## reaction Ir(MeCp)(chd)* → Ir(cyclo[CH2CHCHCHCHCH])(MeCp)* + H* on Ir(211) precovered with 1.6 (MeCp) per nm², 1.82 nm² cell, chd: 1,3-cyclohexadiene
harmonic transition-state theory on RPBE//rev-vdW-DF2 results
remark: an adsorbate's ring lies on the surface, and has nearly left its metal; may be too fast, as any rise to the separated fragments isn't counted; the reactant is unbound in this method, so this means little
log10 of the forward rate constant in s⁻¹ (200 °C): 1.4
log10 of the forward rate constant in s⁻¹ (300 °C): 3.4
log10 of the forward rate constant in s⁻¹ (400 °C): 4.8

## reaction N2H4* → 2 NH2* on Rh(111) precovered with 1.3 hfac per nm², 1.57 nm² cell, hfac: hexafluoroacetylacetonate
harmonic transition-state theory on rev-vdW-DF2 results
remark: this method missed its lab check on clean surfaces' barriers
log10 of the forward rate constant in s⁻¹ (200 °C): 8.3
log10 of the forward rate constant in s⁻¹ (300 °C): 9.3
log10 of the forward rate constant in s⁻¹ (400 °C): 10.0
log10 of the backward rate constant in s⁻¹ (300 °C, per site at unit coverages): -1.4

## reaction MoO2(acac)2* → MoO2(CH3C(O)CHC(CH2)O)(acac)* + H* on Mo(321) precovered with 5.4 CO per nm², 1.67 nm² cell, acac: acetylacetonate
harmonic transition-state theory on rev-vdW-DF2 results
remark: this method missed its lab check on clean surfaces' barriers; the surface itself rearranges; the layer rearranges into a higher form than its reference, and a lower one may exist; may be too fast, as any rise to the separated fragments isn't counted
log10 of the forward rate constant in s⁻¹ (200 °C): 3.4
log10 of the forward rate constant in s⁻¹ (300 °C): 5.0
log10 of the forward rate constant in s⁻¹ (400 °C): 6.2
log10 of the reaction probability per collision from the gas (300 °C, if the layer doesn't block it): 0.0

## dissociation of adsorbed CH3CCH into adsorbed CH2CCH and H on the Co/Si-terminated CoSi2(110) surface
harmonic transition-state theory on rev-vdW-DF2 results
remark: this method missed its lab check on barriers
log10 of the forward rate constant in s⁻¹ (200 °C): 2.1
log10 of the forward rate constant in s⁻¹ (300 °C): 4.0
log10 of the forward rate constant in s⁻¹ (400 °C): 5.3
log10 of the backward rate constant in s⁻¹ (300 °C, per site at unit coverages): 8.5
log10 of the reaction probability per collision from the gas (300 °C): 0.0

## step HCOOH* → CHOH* + O* on DMBD-precovered Ru(10-15) (1.2 DMBD/nm²), 1.69 nm² cell, dmbd: 2,3-dimethylbutadiene
harmonic transition-state theory on optB88-vdW//rev-vdW-DF2 results
remark: the same calculation in rev-vdW-DF2 missed its lab check on clean surfaces' barriers; an adsorbed state may be short-lived
log10 of the forward rate constant in s⁻¹ (200 °C): 5.8
log10 of the forward rate constant in s⁻¹ (300 °C): 7.1
log10 of the forward rate constant in s⁻¹ (400 °C): 8.0